First-principles data

r2SCAN run on ordered CaGa0.5Al3.5 [P4mm, #99] finished: unscreened Drude ħω_p = 4.34 eV, lowest principal unscreened plasma frequency = 2.75 eV, position of the lowest plasmon resonance = 13.52 eV, solar absorptance of an opaque sample = 39 %, daylight transmission at 10 nm thickness = 13 %, width of the hyperbolic frequency range = 0.09 eV
r2SCAN run on Hf4ZnP [I422, #97] finished: CIE L* = 72, CIE 1976 a* coordinate = 2, b* value = -1, colour coordinate C* (CIELAB) = 2
r2SCAN run on LaCo3SiB [P6/mmm, #191] finished: EFG tensor eigenvalue V_zz for B = -0.05 ×10²¹ V/m², B quadrupolar asymmetry parameter η_Q = 0.00, magnitude of e²qQ/h at the B site = 0.051 MHz, highest-frequency B NQR line = 0.025 MHz
r2SCAN run on Ba2Zn6Sn3 [P-62m, #189] finished: reflectance at a wavelength of 450 nm = 58 %, reflectance at a wavelength of 550 nm = 57 %, reflectance at a wavelength of 633 nm = 54 %, reflectance at a wavelength of 650 nm = 53 %